Q: What does r2SCAN give for a (331) slab of L21 ScAu2In?
A: The WF is 4.34 eV.

Task: estimate the PBEsol result for a (110) slab of L12 Pd3Sn (#221).
Answer: WF 4.66 eV

Q: What does r2SCAN give for a (11-21) slab of intermetallic CaPd5 (#191)?
A: The WF is 4.47 eV.

Q: What does r2SCAN give for the (10-17) surface of Ta2V3Os (R-3m)?
A: The WF is 3.97 eV.

Q: What does LDA give for a (110) slab of Nb5Ge (niobium germanide) (#65)?
A: The WF is 4.54 eV.

Task: estimate the r2SCAN result for a (103) slab of intermetallic AcSn5 (#71).
Answer: WF 3.88 eV

Task: estimate the r2SCAN result for a (100) slab of intermetallic RuBe3 (#139).
Answer: WF 4.48 eV

Task: estimate the PBEsol result for the (10-12) surface of Ti2CSb (P63/mmc).
Answer: WF 3.55 eV

Q: What does r2SCAN give for a (10-12) slab of hexagonal close-packed Y?
A: The WF is 2.94 eV.
In the lab, Y (hcp, P63/mmc) shows a work function of 3.1 eV (polycrystal).

Task: estimate the r2SCAN result for the (10-1) surface of HfZr4O (C2/c).
Answer: WF 3.37 eV

Task: estimate the r2SCAN result for the (201) surface of Mo2MnB2 (P4/mbm).
Answer: WF 4.62 eV

Q: What does r2SCAN give for a (101) slab of CaIr2B2 (calcium iridium boride) (#70)?
A: The WF is 4.41 eV.

Q: What does r2SCAN give for a (221) slab of A15 Nb3Al?
A: The WF is 3.91 eV.

Q: What does r²SCAN+rVV10 give for a (100) slab of intermetallic Pt2Bi5 (#15)?
A: The WF is 4.25 eV.

Task: estimate the r2SCAN result for the (10-12) surface of Er5Ge3N (P63/mcm).
Answer: WF 2.90 eV

Task: estimate the r²SCAN+rVV10 result for a (110) slab of intermetallic TiRh2Cu (#225).
Answer: WF 4.78 eV